MoIr3 (P63/mmc)
functional: r2SCAN, from the Fermi surface
mean plasma frequency: 5.61 eV

rhombohedral indium telluride In₃Te₄ (R3̄m)
functional: r2SCAN+rVV10, from the Fermi surface
mean plasma frequency: 3.21 eV

orthorhombic Li₃Ag₂ intermetallic (Cmcm)
functional: r2SCAN+rVV10, from the Fermi surface
mean plasma frequency: 5.83 eV

Hf2Ge (I4/mcm)
functional: r2SCAN, from the Fermi surface
mean plasma frequency: 3.79 eV

tetragonal Y₂Mg₃ intermetallic (I4/mmm)
functional: r2SCAN, from the Fermi surface
mean plasma frequency: 3.63 eV

orthorhombic Rb₂Cd₃In intermetallic (Pmma)
functional: r2SCAN, from the Fermi surface
mean plasma frequency: 3.21 eV

L12 Cu₃Ag (Pm3̄m)
functional: r2SCAN, from the Fermi surface
mean plasma frequency: 8.52 eV

CuAl2-type iron distannide
functional: r2SCAN, from the Fermi surface
mean plasma frequency: 2.79 eV

Y4PtTe (Pnma)
functional: r2SCAN, from the Fermi surface
mean plasma frequency: 2.06 eV

Sr2Ge3 (Cmcm)
functional: r2SCAN, from the Fermi surface
mean plasma frequency: 3.29 eV

tetragonal ZrGeSb (P4/nmm)
functional: r2SCAN, from the Fermi surface
mean plasma frequency: 4.43 eV

cubic Sc₄Ni₃Ga intermetallic (Im3̄m)
functional: r2SCAN, from the Fermi surface
mean plasma frequency: 4.80 eV

orthorhombic bismuth indium sulfide BiIn₂S₄ (Imma)
functional: r2SCAN+rVV10, from the Fermi surface
mean plasma frequency: 3.17 eV

Ta2GaSb3 (P-4m2)
functional: r2SCAN, from the Fermi surface
mean plasma frequency: 2.01 eV

monoclinic sodium indium germanide Na₂In₃Ge (Cm)
functional: r2SCAN, from the Fermi surface
mean plasma frequency: 3.72 eV

hexagonal titanium copper antimonide Ti₅CuSb₃ (P6₃/mcm)
functional: r2SCAN, from the Fermi surface
mean plasma frequency: 2.54 eV